Calculated properties

Q: What does HSE06 give for a complex of an aluminum substitutional and a nitrogen substitutional in diamond (C) (charge -1, spin 1/2, about Cs symmetry, nucleus: Al with 1 N at 1.71 Å and 3 C at 1.78 to 1.80 Å, part of the defect, 2.64 Å from the atom with the most spin) (remark: the isotropic part lacks core polarization)?
A: The aluminum-27 A-tensor principal value closest to zero is -1.48 MHz, the intermediate-magnitude principal component of A(²⁷Al) is -3.72 MHz and the largest-magnitude principal component of A(²⁷Al) is -3.80 MHz.

Task: estimate the r²SCAN result for a complex of a boron-on-aluminum substitution and a beryllium-on-aluminum substitution in AlN (most favourable atomic arrangement for each defect charge) (remark: not checked against measurements).
Answer: lowest principal elastic dipole moment at charge -1 and EF = Ev (positive sign: defect expands the lattice) -23.4 eV, intermediate principal component of the defect elastic dipole in charge state -1, Fermi energy at the valence-band maximum, positive for a defect that expands the host -15.6 eV and largest eigenvalue of the defect force-dipole tensor at charge -1, with the Fermi level at the valence band edge (positive when the defect expands the lattice) -13.9 eV

Q: What does r²SCAN give for an O atom (bonded to 2 In and 2 Zn; 2.39 Å from the defect) at interstitial H (charge -1; as H on metal; nearest metals In at 1.8 Å, Zn at 2.4 Å, Zn at 2.5 Å, In at 2.8 Å and Zn at 3.0 Å) in amorphous 2:1:3 indium-gallium-zinc oxide (remark: such values missed their lab check; a learned potential made the glass; usually not the lowest form at this charge)?
A: The nuclear quadrupole coupling constant C_Q of ¹⁷O is 2.04 MHz and the quadrupolar asymmetry parameter ηQ is 0.28.

Q: What does rev-vdW-DF2 with HSE06 band edges give for a manganese interstitial in rock-salt PbSe (Fm-3m, #225) (Δμi = 0 for all elements, relative to the elemental phases) (remark: a lower state may be missing; not checked against measurements)?
A: The midgap formation energy is 0.78 eV and the equilibrium charge state for a mid-gap Fermi level is 2 e.

Q: What does HSE06 give for a complex of a fluorine-on-oxygen substitution and an yttrium-on-hafnium substitution in ferroelectric orthorhombic HfO2 (charge -1, spin 1/2, on the O site with 3 Hf at a mean 2.10 Å, about C1 symmetry, nucleus: Hf with 7 O at 2.06 to 2.22 Å, 3.38 Å from the atom with the most spin) (remark: this charge is never the stable one; the electron may be partly the host's own)?
A: The atomic spin population (Voronoi partitioning) is 0.019 electrons, the s-projected spin magnetization within the atom's PAW sphere is 0.001 electrons, the Np↑ − Np↓ in the atom's PAW sphere is 0.001 electrons and the d contribution to the site's PAW-sphere spin magnetisation is 0.018 electrons.

Task: estimate the r2SCAN+rVV10 result for a ferroelectric o-phase (Pca21) Hf0.5Zr0.5O2 (001) layer between two grounded Ag (111) contacts (8 cation planes thick, ordered alloy, fcc Ag strained to fit the film, abrupt single-domain model, polarization counted from cubic fluorite, polarized from bottom to top, with one O moved from the film's outermost layer into the electrode at the bottom interface, one per 79 Å², neutral cell, planes counted from the interface that the polarization points away from) (remark: not checked against measurements).
Answer: local density of states at the Fermi energy in cation plane 1 0.038 per eV per cation, local density of states at the Fermi energy in cation plane 2 0.0022 per eV per cation, local density of states at the Fermi energy in cation plane 3 0.00018 per eV per cation, local density of states at the Fermi energy in cation plane 4 1.7e-05 per eV per cation, local density of states at the Fermi energy in cation plane 5 4.8e-05 per eV per cation and local density of states at the Fermi energy in cation plane 6 0.00054 per eV per cation

Task: estimate the BEEF-vdW on rev-vdW-DF2 geometries result for an ordered monolayer of the carboxylic acid C7H6O2 (R-COOH → RCOO* + H*, R = phenyl, H* on a surface anion) on bare tetragonal SrTiO3(001), TiO2-ended (4.95 molecules/nm², 3 per cell) (remark: not checked against measurements).
Answer: reaction energy per molecule relative to the uncoated surface and gas-phase molecules (negative = favorable) -1.60 eV

Task: estimate the r2SCAN-D4/SMD//B3LYP-D4 with no outer waters result for the aqueous conversion of [Ge(C6H5O3)(OH)3(H2O)] (distorted octahedral, singlet, ligand bound by 1 carbonyl O and 1 phenolic O) to [Ge(C6H5O3)(OH)3] (trigonal bipyramidal, singlet, ligand bound by 1 carbonyl O and 1 phenolic O) (balanced by liquid water; ligand, in any protonation state: maltolate) (remark: not checked against measurements).
Answer: ΔG⦵ at 25 °C -14.5 kJ/mol

Q: What does r2SCAN+rVV10 give for the band of the symmetric Mo-N stretch of N bonded to three Ga and Mo (mixed with the Ga-N stretch of N bonded to three Ga and Mo; one mode per cell) at the reacting site after the step MoO2Cl2 → MoO2Cl* + Cl* on bare GaN(10-10) (1.0 nm² cell) (remark: the product may have lower forms)?
A: The harmonic wavenumber is 691 cm^-1.

Q: What does PBEsol on r2SCAN geometries give for ruthenium diffusing by the vacancy mechanism in cubic OsAl (Pm-3m, #221) (substitutional on the Os site, paired with V_Os) (remark: not checked against measurements; an upper bound; activation energies built on it missed their lab check)?
A: The activation energy for migration in three dimensions is 2.98 eV and the energy of the highest solute–vacancy exchange transition state above the lowest-energy solute–vacancy pair is 2.54 eV.

Task: estimate the RPBE//rev-vdW-DF2 result for SiHCl3* on Co/Si-terminated CoSi(100) precovered with 3.4 CO/nm² (periodic surface cell of 1.17 square nanometres) (remark: the same calculation in rev-vdW-DF2 missed its lab check on clean surfaces; an adsorbed state may be short-lived).
Answer: adsorption energy ΔE_ads (exothermic negative) -0.28 eV

Task: estimate the PBEsol on rescaled r2SCAN geometries result for one additional Cl atom incorporated in an amorphous W2C matrix (in one cell, at the highest saddle of the easiest endless path, with nearby atoms W 2.28, W 2.35, W 2.35, W 2.40, C 2.41, C 2.48, W 2.88 Å away, without zero-point energy) (remark: not checked against measurements; for H in metallic glasses such barriers are mostly above the measured ones; a learned potential made the glass).
Answer: activation energy for permeation per atom relative to Cl2 gas 4.78 eV

Q: What does collision-limit rate theory on r2SCAN-D4//ωB97X-D3(BJ) give for the metathesis reaction ScH2Cl + BH3 → ScH3 + BH2Cl in the gas phase (remark: not checked against measurements; no saddle was found, and the real rate may be far lower; the pair may be trapped as a complex)?
A: The log10 of an upper limit on the rate constant (cm³ molecule⁻¹ s⁻¹) at 100 °C in the high-pressure limit is -28.3, the log10 of an upper limit on the rate constant (cm³ molecule⁻¹ s⁻¹) at 200 °C in the high-pressure limit is -24.3, the log10 of an upper limit on the rate constant (cm³ molecule⁻¹ s⁻¹) at 300 °C in the high-pressure limit is -21.6 and the log10 of an upper limit on the rate constant (cm³ molecule⁻¹ s⁻¹) at 400 °C in the high-pressure limit is -19.8.

Q: What does B3LYP-D4/C-PCM with 12 explicit outer waters give for [Mn(C2H8N2)2(H2O)2]²⁺ dissolved in water (octahedral, sextet, ligand bound by 4 amine N; ligand, in any protonation state: ethylenediamine)?
A: The dav(Mn–N_amine) is 2.279 Å, the average Mn–Ow bond distance is 2.257 Å, the number of solute–outer water hydrogen bonds with the solute as donor is 6 and the number of H-bonds accepted by the solute from the outer waters is 2.

Q: What does PBEsol give for Ruddlesden-Popper Sr4Ti3O10 with 2 La for Sr and 2 Na for Sr in 2 formula units (lowest arrangement found, stress-free, space group Pc, the ideal Ruddlesden-Popper cell's axes a ≤ b) (remark: not checked against measurements; the Ruddlesden-Popper cell can't hold tilts that may lower it; the cell is polar, so this may be a frozen ferroelectric's response; its symmetry isn't settled; includes local shifts around the defects)?
A: The ionic contribution to the polarization based on formal charges is 4.6 μC/cm².

Task: estimate the LC-ωPBE-D3(BJ)/SMD//B3LYP-D4 result for F⁻-mediated splitting of AlF2(H2O)-NHAl(OH)2(H2O) (AlN model cluster) at its Al–N bond under aqueous conditions (microsolvated by 3 extra waters, 1 mol/L etchant, metal binds the entering ligand first) (remark: this method missed its lab check; the metal has fewer neighbors than in many solids, so may react far more easily than its film; the metal may hold too few waters; ωB97M-V's barriers on metals are below measured ones; forms with a further bridge, which can be much lower, were left out).
Answer: maximum Gibbs energy rise from the reactants or any minimum to a later transition state at 25 °C 51.5 kJ/mol and base-10 logarithm of the per-bond Eyring rate in s⁻¹ at 25 °C and an etchant concentration of 1 mol L⁻¹ 3.8

Task: estimate the transition-state theory on r2SCAN+rVV10 result for a single Ag adatom at an A step (with a square microfacet) of Zn(0001) (remark: this method missed its lab check on barriers; only a scale, as the barrier is under 3 kT).
Answer: adatom jump rate per path on the terrace at 25 °C 1.3e+12 s⁻¹, adatom jump rate per path on the terrace at 100 °C 1.3e+12 s⁻¹, adatom jump rate per path on the terrace at 250 °C 1.3e+12 s⁻¹ and adatom jump rate per path on the terrace at 400 °C 1.3e+12 s⁻¹

Task: estimate the LAK on r2SCAN geometries result for a Ga atom (neighbours O at 1.92, 1.96 and 1.99 Å; H at 1.61 and 1.87 Å; nearest metal Ga at 3.02 Å; 1.61 Å from the defect) at an O vacancy holding two H (charge 0; as two H on metals; the missing O was bonded to 2 Ga and 1 Zn; nearest metals Ga at 1.7 Å, Ga at 1.9 Å, Zn at 2.0 Å, Ga at 3.0 Å and Ga at 3.2 Å) in amorphous Ga-Zn oxide (Ga:Zn = 5:1) (remark: such values missed their lab check; a learned potential made the glass).
Answer: ⁷¹Ga NMR quadrupolar coupling parameter C_Q -27.4 MHz and quadrupolar asymmetry parameter ηQ 0.80

Q: What does HSE06 on r2SCAN+rVV10 geometries give for Lu-substituted polar orthorhombic Hf0.5Zr0.5O2 with Lu on 6.25% of cation sites and 1.56% of the O sites vacant to compensate it (epitaxial constraint: polar phase (111), biaxial strain 0%, orientation of lowest energy for this phase, 1 SQS, Hf15Zr15Lu2O63) (remark: not checked against measurements)?
A: The calculated bandgap energy (counting any defect levels) is 4.9 eV.

Q: What does r²SCAN give for interstitial gold (Au_i) diffusion in orthorhombic TiSi2 (Cmcm, #63) (lattice constants a < c < b) (remark: not checked against measurements)?
A: The migration barrier Em (∥ [100]) is 1.46 eV, the migration barrier within the (010) plane is 1.47 eV, the upper bound on the barrier to 3D long-range migration, Em is 2.88 eV and the highest saddle-point energy along the Au diffusion path relative to bulk Au is 5.43 eV.

Q: What does RPBE ΔSCF on r2SCAN+rVV10 geometries give for a Cl atom (bonded to Ti of the surface) of reacted PCl3 (split into Cl2P (on Ti) and Cl (on Ti)) on bare TiN(100) (coverage 0.86 per nm²) (remark: its lab check passed, but had no case like this; other products may be lower)?
A: The EB(Cl 2p3/2) (EF = 0, calibrated to one experimental line) is 198.00 eV.

Task: estimate the r2SCAN molecular dynamics result for one impact of a neutral 5 eV Cl atom on amorphous SiO2 (1.4 free OH nm⁻²) (incident along the normal, aimed at a point 0.1 Å from the highest Si atom, on a line that passes 1.28 Å from O at the top and 1.96 Å from H 0.1 Å above the top, slab at 0 K) (remark: the total energy wasn't well conserved; one trajectory, not a mean; a learned potential made the glass).
Answer: final Ek(remaining atoms) at t = 477 fs 1.51 eV, ΔE_pot at end of run (477 fs) 1.22 eV and dissipated energy E_diss from damping that mimics the surrounding solid (end of run, 477 fs) 2.43 eV

Q: What does TASK give for an extra carbon atom in an interstitial position near the Al2O3/SiC(0001) boundary (4H polytype) (1.7 Å into the 4H-SiC from interface 2, the C face, (000-1), of 4H-SiC against Al2O3, bonded to 2 C at charge +2, bonded to 2 C + 1 Si at charge -2) (remark: one site in one model; includes a wider rearrangement of the stack; the defect moves or rebonds away from this site; not converged with the cell's size; the same calculation in HSE06 missed its lab check)?
A: The (+2/0) charge transition level above the VBM of 4H-SiC is 1.11 eV, the (0/-1) charge transition level above the VBM of 4H-SiC is 1.43 eV and the (-1/-2) charge transition level above the VBM of 4H-SiC is 2.33 eV.

Task: estimate the ωB97M(2) with measured sublimation enthalpies and rev-vdW-DF2's formation energy of the solid result for the reaction TaCp(CO)4(g) + 2 SiH3N(CH3)2(g) → TaSi2(s) + 2 CH3NCH2(g) + 5/2 C2H4(g) + 4 CO(g) + 3/2 H2(g) (remark: the same calculation in ωB97M-V missed its lab check).
Answer: reaction enthalpy at 298 K 4.01 eV